When a bilayer of ZrSSe (S-Zr-Se from the bottom) on ZrSe2 in AbC BcA stacking (sites lettered from the bottom, anions in capitals, strained to a common lattice) is calculated with HSE06-D3(BJ) on r2SCAN+rVV10 geometries (remark: not checked against measurements; sensitive to the layer spacing, which this method didn't relax), the ΔE relative to AbC AbC stacking is 37.41 meV per unit cell. We ran rev-vdW-DF2 on a bilayer of SnSSe (Se-Sn-S from the bottom) on SnSSe (S-Sn-Se from the bottom) in AbC CaB stacking (site letters run upward through the stack, cations lowercase and anions uppercase) (remark: not checked against measurements; sensitive to the choice of valence shells) and found that its ΔE relative to AbC AbC stacking is 86.45 meV per unit cell and its distance from the top atomic plane of the lower layer to the bottom atomic plane of the upper layer is 3.757 Å. We ran HSE06-D3(BJ) on r2SCAN+rVV10 geometries on a bilayer of ZrSSe (Se-Zr-S from the bottom) on ZrSSe (S-Zr-Se from the bottom) in AbC BcA stacking (site letters run upward through the stack, cations lowercase and anions uppercase) (remark: not checked against measurements; sensitive to the layer spacing, which this method didn't relax) and found that its ΔE relative to AbC AbC stacking is 44.07 meV per unit cell. When the PtSSe/HfS2 heterobilayer (PtSSe on top, S-Pt-Se from the bottom) with the top layer slid 7/12 of the long cell diagonal from AbC CaB stacking (sites lettered from the bottom, anions upper-case, strained to a shared lattice, AbC AbC at 1/3) is calculated with r2SCAN+rVV10 (remark: not checked against measurements), the ΔE relative to AbC AbC stacking is 25.16 meV per unit cell, the distance from the top atomic plane of the lower layer to the bottom atomic plane of the upper layer is 3.114 Å and the potential step ΔV (upper minus lower vacuum) is 691.4 mV.